compound & space group & method & result & experimental value \\
\hline
CdCu2Zr & Fm-3m & isotropic Eliashberg theory in r²SCAN & isotropic Eliashberg T_c (r2SCAN) 0.0 K & - \\
β-SrBr2 & Fm-3m & r²SCAN+rVV10 & density ρ 4.14 g/cm³; E_compound − E_competing phases 19 meV per atom; cohesive energy 4.04 eV atom⁻¹ & SrBr2 (P4/n): cohesive energy = 3.83 eV per atom (heats of formation); SrBr2 (tetragonal, P4/n): density = 4.216 g/cm³ (298 K) \\